{"formula": "zinc bismuth tin oxide ZnBi2SnO6", "sg": "R3, #146", "xc": "SevenNet-0 (machine-learned potential)", "shear modulus (Hill average) [GPa]": 27.01, "Young's modulus (Hill average) [GPa]": 73.17, "elastic constant C11 [GPa]": 165.2, "elastic constant C12 [GPa]": 103.2, "elastic constant C13 [GPa]": 40.39, "elastic constant C33 [GPa]": 104.5}